compound & system & theory & remark & total electron-impact ionization cross section at 15 eV [Å²] & total electron-impact ionization cross section at 20 eV [Å²] & total electron-impact ionization cross section at 30 eV [Å²] & total electron-impact ionization cross section at 50 eV [Å²] & total electron-impact ionization cross section at 70 eV [Å²] & total electron-impact ionization cross section at 100 eV [Å²] \\
\hline
gaseous CF3C≡CH & name: 3,3,3-trifluoropropyne & binary-encounter-Bethe (BEB) theory on G0W0 levels//ωB97X-D3(BJ) & not checked against measurements & 0.445 & 1.67 & 4.34 & 7.19 & 8.27 & 8.65 \\